Calculated properties

The (100) surface of CdHg2Zn2Te5 (C2) (5.0 Å film) was studied in HSE06 hybrid DFT, where its average nearest-neighbor distance ⟨d_NN⟩ equals 2.617 Å, its slab thickness d between the centres of the outermost atoms equals 4.557 Å and its min. internuclear distance equals 2.511 Å.